Compound; Symmetry; Case; Theory; Substitution energy [eV]
TiNi12; I4/mmm; Al substituting for Ni (12-fold site), 1 in 24; SevenNet-0 (machine-learned potential); -1.84